[r²SCAN] Ca1 O6 U2 in Immm, orthorhombic: mass density = 8.80 g cm⁻³, energy relative to the most stable decomposition products = 12 meV atom⁻¹, E_coh per atom = 6.90 eV/atom
[r²SCAN] (10-1)-oriented Li2 O16 Ti6 Zn3 surface in P21, monoclinic: surface energy σ = 0.78 J/m^2